Q: What does r2SCAN meta-GGA give for Pd3V2S8 (Pbam)?
A: The electron mass (along c) is 0.42 m_e, the electron mass (along a) is 9.6 m_e and the electron mass (along b) is 15 m_e.

Task: estimate the r2SCAN meta-GGA result for TlRuAcH₆ (P3m1).
Answer: electron mass (in the ab plane) 0.96 m_e and electron mass (along c) 1.2 m_e

Task: estimate the r²SCAN+rVV10 result for Cr₂Tl₂GeSe₆ (C2/m).
Answer: electron mass (at 10° from the normal to the bc plane) 1.0 m_e, electron mass (along b) 1.7 m_e and electron mass (at 10° from c) 1.8 m_e

Q: What does r²SCAN+U give for FeF₂ (C2/m)?
A: The electron mass (at 33° from the normal to the ab plane) is 0.64 m_e and the electron mass (across that direction) is 0.50 m_e.

Task: estimate the r2SCAN meta-GGA result for Ga₃LaBaO₇ (Cmm2).
Answer: electron mass (along b) 0.38 m_e, electron mass (along a) 0.40 m_e and electron mass (along c) 0.43 m_e

Task: estimate the r2SCAN meta-GGA result for AlCdAgF₆ (P3̄1c).
Answer: electron mass (in the ab plane) 0.51 m_e and electron mass (along c) 0.60 m_e

Task: estimate the r2SCAN meta-GGA result for Mo₂TbSbO₉ (C2/c).
Answer: electron mass (at 9° from [10−1]) 2.0 m_e, electron mass (at 4° from [101]) 3.3 m_e and electron mass (along b) 3.4 m_e

Task: estimate the r²SCAN+rVV10 result for RbAg2Br2Cl (P21/m).
Answer: electron mass (at 8° from c) 0.42 m_e, electron mass (at 8° from the normal to the bc plane) 0.50 m_e and electron mass (along b) 0.52 m_e